r2SCAN gives Li2Ti3O6 in Fddd an energy width ΔE of the transparent range above the lowest plasmon resonance of 0.77 eV, a width of the photon-energy interval showing hyperbolic behaviour of 0.32 eV, a chroma in the L*a*b* color space of 22, a L* of 27, an a* (+ red, − green) of -9 and a yellowness (b*) of -20.